First-principles data

DFT (PBE) run on ordered Sn0.5Ge0.5 (Imm2) (remark: doubtful) finished: density of states within about 0.4 eV of the Fermi energy = 0.149 states/eV per atom
r2SCAN+SOC run on C3GeSi6 (Cm), Ga substituting for C (site 1 of 3), 1 in 9 finished: density of states within about 0.4 eV of the Fermi energy = 0.129 states/eV per atom